When the reactant complex of the gas-phase reaction HfCpCl3 + HOSiH2OSiH2OH → Hf(OSiH2OSiH2OH)Cl3 + CpH (singlet; path: direct proton transfer from the second OH; second reactant: a molecular model of a pair of neighbouring silanols; surface modeled: silica) is calculated with PW6B95-D3(BJ)//ωB97X-D3(BJ) (remark: not checked against measurements), the H(298 K) − ΣH(free reactants, 298 K) is -98.4 kJ mol⁻¹.
We ran ωB97M-V//ωB97X-D3(BJ) on the VO(CH3)Cl2···Al(CH3)2Cl product complex formed by gas-phase ligand exchange between VOCl3 and Al(CH3)3 (singlet) (remark: not checked against measurements) and found that its H(298 K) − ΣH(free reactants, 298 K) is -119.9 kJ mol⁻¹.
When the product complex of the gas-phase reaction HfCp2Cl2 + Si(OH)(NH2)3 → Hf(OSi(NH2)3)CpCl2 + CpH (singlet; second reactant: a molecular model of a silanol on nitride; surface modeled: silicon nitride) is calculated with PW6B95-D3(BJ)//ωB97X-D3(BJ) (remark: not checked against measurements), the H(298 K) − ΣH(free reactants, 298 K) is -46.1 kJ mol⁻¹.
We ran PBE0-D3(BJ)//ωB97X-D3(BJ) on the reactant complex of the gas-phase ligand exchange SiH2Cl2 + AlI3 → SiHCl2I + AlHI2 (singlet) (remark: not checked against measurements) and found that its H(298 K) − ΣH(free reactants, 298 K) is -38.0 kJ mol⁻¹.
When an intermediate in the gas-phase ligand-exchange reaction AlH(CH3)2 + BH3 → AlH2(CH3) + BH2CH3 (singlet, with both the old and the new bonds) is calculated with r2SCAN-D4//ωB97X-D3(BJ) (remark: not checked against measurements), the H(298 K) − ΣH(free reactants, 298 K) is -148.7 kJ mol⁻¹.
When the product complex (PC) of CH3C(O)OH(g) + Si(O)(OSiH3)3(g) → CH2C(O)OH(g) + Si(OH)(OSiH3)3(g) (doublet; second reactant: a molecular model of a non-bridging oxygen, which is an Si-O radical; surface modeled: silica) is calculated with PBE0-D3(BJ)//ωB97X-D3(BJ) (remark: not checked against measurements), the H(298 K) − ΣH(free reactants, 298 K) is -143.1 kJ mol⁻¹.
We ran r2SCAN-D4//ωB97X-D3(BJ) on the reactant complex for gas-phase oxidative addition of CH4 to RhCl(PF3) to give RhH(CH3)Cl(PF3) (triplet) (remark: not checked against measurements; a structure keeps a stray imaginary mode) and found that its H(298 K) − ΣH(free reactants, 298 K) is -16.2 kJ mol⁻¹.
When the precursor complex for gas-phase conversion of Al(CH3)3 and Si(OH)(OSiH3)3 into Al(CH3)2(OH) and Si(CH3)(OSiH3)3 (singlet; second reactant: a molecular model of a lone silanol; surface modeled: silica) is calculated with PW6B95-D3(BJ)//ωB97X-D3(BJ) (remark: not checked against measurements), the H(298 K) − ΣH(free reactants, 298 K) is -77.4 kJ mol⁻¹.
We ran PW6B95-D3(BJ)//ωB97X-D3(BJ) on the product complex for the gas-phase protonolysis reaction RuF5 + N2H4 → Ru(NH2NH)F4 + HF (quartet) (remark: not checked against measurements; spin-contaminated) and found that its H(298 K) − ΣH(free reactants, 298 K) is -207.5 kJ mol⁻¹.
We ran r2SCAN-D4//ωB97X-D3(BJ) on the reactant complex of the gas-phase oxygen transfer CuCl + N2O → CuOCl + N2 (singlet) (remark: not checked against measurements) and found that its H(298 K) − ΣH(free reactants, 298 K) is -129.0 kJ mol⁻¹.
When the product complex of the gas-phase ligand exchange RhF6 + AlCl3 → RhClF5 + AlCl2F (quartet) is calculated with ωB97M-V//ωB97X-D3(BJ) (remark: not checked against measurements), the H(298 K) − ΣH(free reactants, 298 K) is -288.8 kJ mol⁻¹.
When the reactant complex of the gas-phase abstraction Si(CH3)3(N(CH3)2) + OH → Si(CH3)3(N(CH2)(CH3)) + H2O (doublet) is calculated with r2SCAN-D4//ωB97X-D3(BJ) (remark: not checked against measurements), the H(298 K) − ΣH(free reactants, 298 K) is -57.5 kJ mol⁻¹.